Calculated properties

PBE0-D3(BJ)//ωB97X-D3(BJ) gives ion-pair production in the gas phase (e + RuH(CO)₂ → CO⁺ + RuH(CO)⁻ + e) (remark: not checked against measurements; a ground state's spin is unsure) a 0 K thermochemical threshold energy of 14.89 eV. PBE0-D3(BJ)//ωB97X-D3(BJ) predicts that the gas-phase dissociative electron attachment e⁻ + SnMeI → SnI + CH3⁻ (remark: not checked against measurements) has a 0 K thermochemical threshold energy of 2.32 eV. CCSD(T)//ωB97X-D3(BJ) gives the gas-phase dissociative electron attachment e⁻ + SbMe2(NHMe) → SbMe2 + NHMe⁻ (remark: not checked against measurements) a 0 K thermochemical threshold energy of 2.10 eV. B2GP-PLYP-D3(BJ)//ωB97X-D3(BJ) gives the gas-phase dissociative ionization e⁻ + ZnMeF → ZnF + CH3⁺ + 2 e⁻ (remark: not checked against measurements) a 0 K thermochemical threshold energy of 12.95 eV. B2GP-PLYP-D3(BJ)//ωB97X-D3(BJ) gives the gas-phase dissociative electron attachment e⁻ + MoCpCl(CO)3 → MoCp(CO)3 + Cl⁻ (remark: not checked against measurements) a 0 K thermochemical threshold energy of -0.38 eV. PBE0-D3(BJ)//ωB97X-D3(BJ) gives the gas-phase dissociative electron attachment e⁻ + TaS2 → TaS⁻ + S (remark: not checked against measurements) a 0 K thermochemical threshold energy of 4.14 eV. r2SCAN-D4//ωB97X-D3(BJ) predicts that the gas-phase dissociative electron attachment e⁻ + HfMe(NMe2)2 → HfMe(NMe2)⁻ + NMe2 (remark: not checked against measurements) has a 0 K thermochemical threshold energy of 3.65 eV. ωB97M-V//ωB97X-D3(BJ) predicts that dissociative electron attachment to gas-phase CHClBrI yielding CClBrI⁻ + H (remark: not checked against measurements) has a 0 K thermochemical threshold energy of 1.69 eV. r2SCAN-D4//ωB97X-D3(BJ) predicts that the gas-phase ion-pair formation e⁻ + HNsBu2 → CH3CH2CH(CH3)NHC(CH3)CH2CH3⁺ + H⁻ + e⁻ (parent molecule: di-sec-butylamine) (remark: not checked against measurements) has a 0 K thermochemical threshold energy of 7.62 eV. r2SCAN-D4//ωB97X-D3(BJ) gives the gas-phase dissociative ionization e⁻ + CF3C≡CF → CF3 + C2F⁺ + 2 e⁻ (parent molecule: tetrafluoropropyne) a 0 K thermochemical threshold energy of 16.06 eV. PBE0-D3(BJ)//ωB97X-D3(BJ) gives ion-pair production in the gas phase (e + CoF(CO) → CO⁺ + CoF⁻ + e) (remark: not checked against measurements) a 0 K thermochemical threshold energy of 14.54 eV. PBE0-D3(BJ)//ωB97X-D3(BJ) predicts that the gas-phase dissociative ionization e⁻ + MoO2Cl2(OMe2) → MoOCl2(OMe2)⁺ + O + 2 e⁻ (remark: not checked against measurements) has a 0 K thermochemical threshold energy of 12.85 eV. B2GP-PLYP-D3(BJ)//ωB97X-D3(BJ) gives the gas-phase ion-pair formation e⁻ + PO(OMe) → PO⁻ + OCH3⁺ (rearranged) + e⁻ (remark: not checked against measurements) a 0 K thermochemical threshold energy of 10.38 eV. CCSD(T)//ωB97X-D3(BJ) gives the polar dissociation of an isolated GeF₃(NH₂) molecule to GeF₂(NH₂)⁺ and F⁻ by electron impact (remark: not checked against measurements) a 0 K thermochemical threshold energy of 10.57 eV. B2GP-PLYP-D3(BJ)//ωB97X-D3(BJ) predicts that dissociative electron attachment to gas-phase YCl₂I yielding YCl₂⁻ + I (remark: not checked against measurements) has a 0 K thermochemical threshold energy of 2.35 eV. B2GP-PLYP-D3(BJ)//ωB97X-D3(BJ) gives the gas-phase dissociative electron attachment e⁻ + ZnEt(NiPr2) → Zn(NiPr2) + C2H5⁻ (remark: not checked against measurements) a 0 K thermochemical threshold energy of 3.30 eV. ωB97M-V//ωB97X-D3(BJ) gives the gas-phase dissociative electron attachment e⁻ + As(iPr)Cl2 → As(iPr)Cl⁻ + Cl (remark: not checked against measurements) a 0 K thermochemical threshold energy of 2.00 eV. PBE0-D3(BJ)//ωB97X-D3(BJ) gives the gas-phase DEA pathway from As(NH₂)₃ to the fragment anion NH₂⁻ and its neutral counterpart As(NH₂)₂ (remark: not checked against measurements) a 0 K thermochemical threshold energy of 2.36 eV. r2SCAN-D4//ωB97X-D3(BJ) predicts that the gas-phase dissociative electron attachment e⁻ + Al(OH)3 → Al(OH)2 + OH⁻ (remark: not checked against measurements) has a 0 K thermochemical threshold energy of 3.67 eV. PBE0-D3(BJ)//ωB97X-D3(BJ) predicts that the gas-phase dissociative electron attachment e⁻ + PH2Et → PH2 + C2H5⁻ (remark: not checked against measurements) has a 0 K thermochemical threshold energy of 3.24 eV. ωB97M-V//ωB97X-D3(BJ) predicts that the gas-phase dissociative ionization e⁻ + Pd(CO)2 → Pd(CO)⁺ + CO + 2 e⁻ (remark: not checked against measurements; unsure, as CCSD(T) disagrees) has a 0 K thermochemical threshold energy of 9.60 eV. r2SCAN-D4//ωB97X-D3(BJ) gives the gas-phase dissociative electron attachment e⁻ + SiCpCl3 → SiCpCl2 + Cl⁻ (remark: not checked against measurements) a 0 K thermochemical threshold energy of 1.06 eV. PBE0-D3(BJ)//ωB97X-D3(BJ) gives the dissociative (e,2e) reaction of gas-phase SeO₂F leading to neutral SeOF and the O⁺ ion (remark: not checked against measurements) a 0 K thermochemical threshold energy of 16.29 eV. r2SCAN-D4//ωB97X-D3(BJ) gives the gas-phase DEA pathway from Co(OH)₂ to the fragment anion OH⁻ and its neutral counterpart Co(OH) (remark: not checked against measurements) a 0 K thermochemical threshold energy of 2.69 eV. PBE0-D3(BJ)//ωB97X-D3(BJ) predicts that the gas-phase dissociative electron attachment e⁻ + SnHEt3 → SnHEt2⁻ + C2H5 (remark: not checked against measurements) has a 0 K thermochemical threshold energy of 1.06 eV. CCSD(T)//ωB97X-D3(BJ) predicts that e + MoH₂F → H + MoHF+ + 2e (dissociative ionization, gas phase) (remark: not checked against measurements) has a 0 K thermochemical threshold energy of 11.15 eV. PBE0-D3(BJ)//ωB97X-D3(BJ) predicts that the gas-phase ion-pair formation e⁻ + TaO(OMe)2 → Ta(OMe)2⁺ + O⁻ + e⁻ (remark: not checked against measurements; a ground state's spin is unsure) has a 0 K thermochemical threshold energy of 12.76 eV. CCSD(T)//ωB97X-D3(BJ) predicts that electron ionization of gaseous C₃H₆ with neutral loss of C₂H₃ to leave CH₃⁺ and 2 free electrons (parent molecule: propene) has a 0 K thermochemical threshold energy of 14.08 eV. r2SCAN-D4//ωB97X-D3(BJ) gives the gas-phase ion-pair formation e⁻ + PH2(SiMe3) → PH(SiMe3)⁺ (rearranged) + H⁻ + e⁻ (remark: not checked against measurements) a 0 K thermochemical threshold energy of 9.87 eV. ωB97M-V//ωB97X-D3(BJ) gives the gas-phase dissociative electron attachment e⁻ + OCH3 → CH3⁻ + O (parent molecule: methoxy radical) (remark: not checked against measurements) a 0 K thermochemical threshold energy of 3.88 eV. PBE0-D3(BJ)//ωB97X-D3(BJ) gives the gas-phase dissociative ionization e⁻ + nPrNH2 → C2H5⁺ + CH2NH2 + 2 e⁻ (parent molecule: propylamine) a 0 K thermochemical threshold energy of 11.44 eV. PBE0-D3(BJ)//ωB97X-D3(BJ) predicts that the gas-phase ion-pair formation e⁻ + SiCl(OEt) → SiCl⁻ + OEt⁺ (rearranged) + e⁻ (remark: not checked against measurements) has a 0 K thermochemical threshold energy of 9.65 eV.